Simulation summary

compound, space group, system, method, remark, result
CuInSiS4, I-4, "Si vacancy, in the growth that favours it most", r2SCAN with HSE06 band edges, further charges may be stable, formation energy with the Fermi level at midgap 1.75 eV
ordered SrHf0.75Zr0.25O3, P-1, "neutral missing Hf atom (v(Hf)), site 1b at 0 0 0.5, Hf-rich", r²SCAN, -, ΔM_net 0.0 Bohr magnetons
Br2Zn, I4_1/acd, "missing Br atom (v(Br)), site 32g at 0.01 -0.0 0.88", DD-RSH-CAM, -, (+/-) charge transition level above the VBM 3.95 eV; (+/-) charge transition level below the CBM 2.21 eV
Pt5AgSi, P4/mmm, "(101) surface, ending in half a plane of Pt over Pt and AgSi and, on the other side, ending in half a plane of Pt over Pt and Pt", r²SCAN, -, surface energy averaged over both terminations 1.78 J m⁻²; average isotropic surface stress (positive = tensile) 1.4 N/m
ordered ZnGe0.5Si0.5P2, I-4, "missing P atom (v(P)), in the growth that favours it most", r2SCAN with HSE06 band edges, -, formation energy with the Fermi level at midgap 2.27 eV
Mg5P4Sr(10-10) slab, P-3m1, "top layer a half-occupied layer of SrMg, then Mg2P2", r²SCAN, -, azimuthally averaged tensile surface stress -0.8 N/m
In7AlP8, F-43m, self-trapped hole, r2SCAN+rVV10, no self-trapped carrier was found, trapping energy 0.00 eV
NiCr3(SO4)6, R3, -, r²SCAN, -, magnetic moment 0.18 μ_B/atom
HfO2, -, "S migration by the interstitial mechanism, polar orthorhombic, charge -2", HSE06, this method missed its lab check, activation energy for migration along [0 0 1] 1.16 eV
As8HfO18, C2/c, interstitial H (H(i)), HSE06, -, (+/-) charge transition level above the VBM 3.03 eV; (+/-) charge transition level below the CBM 2.12 eV
LiO2Pr(102) slab, P2_1/c, "top layer PrO, then O", r²SCAN, -, specific surface energy 0.95 J m⁻²
F6IrMg(0001) slab, R-3, "top layer a half-occupied layer of Mg, then 3 F", r²SCAN, -, displacement of surface magnesium atoms away from the middle of the slab -2.12 Å
Cu2La2Mg(110) slab, P4/mbm, "top layer La, then 2 Mg", r²SCAN, -, work function 3.02 eV
Ag2CdGeSe2Te2, C2, interstitial H (H(i)), HSE06, -, (+/0) charge transition level above the VBM 0.79 eV; (+/0) charge transition level below the CBM 0.01 eV
CdHo(111) slab, Pm-3m, "top layer a half-occupied layer of Cd, then Ho", r²SCAN, -, azimuthally averaged tensile surface stress 1.1 N/m
MgO6P2, C2/c, "Mg interstitial (Mg(i)), in the growth that favours it most", r2SCAN with HSE06 band edges, further charges may be stable, formation energy with the Fermi level at midgap 3.23 eV
CdGe0.75Si0.25As2, I-42d, random alloy, r2SCAN+rVV10, -, heat of formation -0.15 eV per atom
InMoO4(001) slab, P2_1/c, "top layer O, then O and Mo", r2SCAN+U, -, specific surface energy 0.92 J m⁻²
Cu0.492Ag0.508, Fm-3m, random-alloy phase, r²SCAN, -, heat of formation 0.12 eV per atom
GaInO4Zn, R3m, Si atom occupying an In lattice site (Si(In)), HSE06, further charges may be stable, (+/0) charge transition level above the VBM 3.00 eV; (+/0) charge transition level below the CBM 0.03 eV
4H-CSi, -, complex formed by a B atom occupying a Si lattice site and a F atom occupying a C lattice site (B(Si)–F(C)), r²SCAN, -, "lowest obtained energy ΔE_min at 3.61 Å defect spacing and charge +2, measured from the closest-pair configuration 1.83 eV"
AlGaS3(110) slab, Cc, "top layer S, then Ga and, on the other side, top layer S, then S and Al", r²SCAN, -, surface energy averaged over both terminations 0.56 J m⁻²; average isotropic surface stress (positive = tensile) 0.2 N/m
Ag4K2S3, C2/m, "Sr atom occupying an Ag lattice site (Sr(Ag)), site 4i at 0.48 0 0.87, in the growth that favours it most", r2SCAN with HSE06 band edges, -, formation energy at the VBM for charge state +1 1.02 eV; formation energy at the VBM for charge state 0 1.88 eV
Ca4NiO6, R-3c, "La on Ca's site, site 18e at 0.37 0 0.25", r2SCAN with HSE06 band edges, further charges may be stable, (+/0) charge transition level above the VBM 2.11 eV; (+/0) charge transition level below the CBM 0.93 eV
2H-MoS2, -, Rh atom occupying a Mo lattice site (Rh(Mo)), r2SCAN+rVV10 with HSE06 band edges, -, number of singly occupied orbitals in the 0 charge state 1; number of singly occupied orbitals in the -1 charge state 0.00; number of singly occupied orbitals in the -2 charge state 1
CaTi2F10, C2, "(001) surface, ending in half a plane of F over F and TiF", r²SCAN, -, position of filled surface states above the valence band edge 0.32 eV; lowest empty surface level below the bottom of the conduction band 0.16 eV; azimuthally averaged tensile surface stress 0.3 N/m
beta-Ga2O3, -, complex formed by a S atom occupying an O lattice site and a missing O atom (S(O)–v(O)), r²SCAN, -, (4+/2+) charge transition level above the VBM 0.21 eV; (2+/0) charge transition level above the VBM 2.05 eV
Mg3(PO4)2·8H2O, C2/m, -, r2SCAN+rVV10, -, computed electronic band gap of a single layer 5.58 eV; computed minimum direct band gap of the monolayer 5.60 eV
OsSbSe, P2_1/c, "As atom occupying a Se lattice site (As(Se)), in the growth that favours it most", r2SCAN with HSE06 band edges, further charges may be stable, formation energy at the VBM for charge state -1 0.73 eV
BeSiAsP, I212121, As vacancy, r2SCAN with HSE06 band edges, -, ZPL for capture of a valence-band hole (initial charge state 0) 0.84 eV; lattice relaxation energy for hole capture by the 0 charge state 0.18 eV; average vibrational quantum for hole capture by a center of charge 0 37 meV; lower bound on the Huang–Rhys factor S for hole capture in charge state 0 4.9; classical barrier ΔE_b for non-radiative hole capture in the 0 charge state 0.62 eV; peak emission energy E_em for hole capture at charge 0 (if radiative) 0.67 eV
ordered Sr0.5Ca0.5O2(10-1) slab, C2, "top layer 2 O, then SrCa", r²SCAN, -, displacement of surface oxygen atoms away from the middle of the slab 0.01 Å
PS4Y, I4_1/acd, "Cl atom occupying a S lattice site (Cl(S)), site 32g at 0.09 0.11 0.0", r2SCAN with HSE06 band edges, further charges may be stable, ZPL for capture of a valence-band hole (initial charge state -1) 1.83 eV; lattice relaxation energy for hole capture by the -1 charge state 0.76 eV; average vibrational quantum for hole capture by a center of charge -1 30 meV; lower bound on the Huang–Rhys factor S for hole capture in charge state -1 25.8; classical barrier ΔE_b for non-radiative hole capture in the -1 charge state 0.37 eV; peak emission energy E_em for hole capture at charge -1 (if radiative) 1.07 eV